Computed values

anatase-based superlattice with TiO₂ and ZrO₂ layers parallel to the (100) plane, alternating 3 and 1 cation layers, stress-free, SG P21/m, directions along the undistorted anatase axes / PBEsol (remark: the same calculation in r2SCAN+rVV10 missed its lab check) / soft-mode frequency along a 115 cm-1 / soft-mode frequency along b 36 cm-1 / soft-mode frequency along c 115 cm-1 / soft-mode share of the ionic permittivity along a 0.53 / soft-mode share of the ionic permittivity along b 0.19 / soft-mode share of the ionic permittivity along c 0.15